DFT results

GW (G₀W₀@HSE06) predicts that the potassium thallium oxide KTlO in C2/m, no. 12 (+1.6% uniaxial strain along [100]) has a theoretical band gap of 2.38 eV.
GGA-PBEsol predicts that intermetallic RuCo₂NiAl₂ in P3m1, no. 156 has a bulk modulus of 208 GPa.
N12 predicts that the zirconium palladium silicide Zr₃PdSi₃ in C2/m, no. 12 (+4.5% biaxial strain in the (001) plane, other dimensions held) has a theoretical band gap of 0.00 eV.
EAM (force field) gives intermetallic Fe₂CoPt₃ in Cmmm, no. 65 (at 5 GPa) a volume of 12.6 Å³ per atom.
GGA-PBEsol gives RuAu7 in Fm-3m a volume of 16.5 Å³ per atom.
r²SCAN gives NbWCo10 in P312 (at 3 GPa) a density of states within about 0.4 eV of the Fermi level of 1.004 states/eV per atom, a spin polarisation near the Fermi level of -56.25 % and a largest spin moment on one atom of 1.616 μB.
PET-OMat-S (machine-learned potential) predicts that intermetallic SrLa₃Mg₄ in I4/mmm, no. 139 has a volume of 32.4 Å³ per atom.
HSE predicts that PbGe₄SiN₈ in I4̄, no. 82 (-0.8% uniaxial strain along [001]) has a lattice constant a of 6.901 Å, a lattice constant c of 6.906 Å, a density of 6.441 g/cm³, a mean distance to the nearest neighbour of 1.814 Å, a shortest distance from Ge to its first shell of neighbours of 1.799 Å and a longest distance from Ge to its first shell of neighbours of 1.910 Å.